Computed values

Task: estimate the r2SCAN result for the (019) surface of Ru5Si4 (space group Pnma).
Answer: surface energy 2.05 J/m²

Q: What does r2SCAN+rVV10 give for the (110) surface of CdBe3Te4 (space group I-42m)?
A: The surface energy is 0.49 J/m².